DFT results

[HSE06] AlIn3N2PAs (space group P1), -2% uniaxial strain along [001] (remark: without LO-TO splitting): highest phonon wavenumber at q = 0 (without LO–TO splitting) = 666 cm^-1
[PBEsol] Al2Se2Te (space group I41md, No. 109), uniaxially strained by -3% along [100] (remark: without LO-TO splitting): highest phonon wavenumber at q = 0 (without LO–TO splitting) = 432 cm^-1